1. amorphous SiO$_2$ bearing 4.1 OH groups per square nanometer, C atom (in a molecule with no bond to the surface; bonded to 3 H and N; one of 10 alike) of intact adsorbed Ta(NMe2)5, coverage 0.69 × 10¹⁴ cm⁻²: r2SCAN on r2SCAN+rVV10 geometries (remark: one small patch, and a learned potential made the glass; the surface is metastable, as it has a lower form; at best metastable, as a reacted form is lower) Bader atomic charge q(C) in the electronic ground state 0.29 e, final-state partial charge on C from Bader analysis, including the charge of the core hole -0.74 e, Bader electron gain ΔN of the adsorbate in response to core ionization (overestimates the transferred charge) 0.05, max–min spread in initial-state C 1s chemical shifts among like atoms 0.66 eV
2. PF$_3$(a) → PF$_2$(a) + F(a) on IrAl(110)-Al/Ir: r2SCAN+rVV10//rev-vdW-DF2 (remark: the same calculation in rev-vdW-DF2 missed its lab check; no saddle, as the path falls straight to the products) energy barrier of the proposed pathway from the adsorbed reactant 0.40 eV, energy of the highest point on the proposed path relative to the gas-phase reactant -2.06 eV
3. the reaction CHOH* → COH* + H* on Si-terminated MnP-type RhSi(011) (axes b < a < c): optB88-vdW//rev-vdW-DF2 (remark: not checked against measurements) reaction energy relative to isolated adsorbed species, without coadsorbate interactions 0.73 eV
4. polar orthorhombic (Pca21) ZrO$_2$ with Bi on 6.25% of the cation sites and compensating vacancies on 1.56% of the O sites, zero pressure, one Zr$_{30}$Bi$_2$O$_{63}$ SQS: HSE06 (remark: not checked against measurements) bulk modulus (Voigt–Reuss–Hill average) 190 GPa, Hill shear modulus, G$_H$ 98 GPa
5. AlN(10-10), with one NH2 on each top Al and one H on each top N, after replacing 6.5 NH2 per nm² by F, reaction NH2(surface) + 1/2 F2(g) → F(surface) + 1/2 N2(g) + H2(g), 0.93 nm² cell: rev-vdW-DF2//r2SCAN+rVV10 (remark: not checked against measurements) coverage-averaged reaction energy, 0 → this coverage -3.04 eV
6. oxidative addition IrCl(CO)₃(g) + HCl(g) → IrHCl₂(CO)₃(g): ωB97M-V//ωB97X-D3(BJ) (remark: this method missed its lab check on activation energies) H(TS) − H(separated reactants) at 298 K on the singlet (S = 0) surface 84.9 kJ mol⁻¹
7. Mo in Im$\bar{3}$m, antimony on a molybdenum site at a coherent twin boundary (CTB) on (112): RPBE on r2SCAN geometries (remark: not checked against measurements) E$_{seg}$ at the site nearest the fault plane, negative for binding -0.267 eV
8. (2×1)-reconstructed Si(100) with each dimer capped by one OH and one H (OH groups all on the same side of the row), reaction OH* + BuSH → SBu* + H2O (BuSH = butanethiol), 1.18 nm² supercell: r2SCAN+rVV10 (remark: not checked against measurements) E(adsorbed products) − E(separated reactants) -0.61 eV, ΔE, separated reactants → separated products -0.10 eV, overall energy change from isolated reactants to isolated products (with annealing of the surface) -0.21 eV, desorption energy of the gaseous by-product 0.51 eV